At the r2SCAN+rVV10 level, a statistically disordered mixed crystal of Ge(Se0.625S0.375)2 (space group Fdd2) shows a volume per atom of 27.7 Å³ per atom. At the r2SCAN+U level, a random alloy of SrMo0.5Fe0.5O3 (space group Pm-3m) shows a volume per atom of 12.4 Å³ per atom.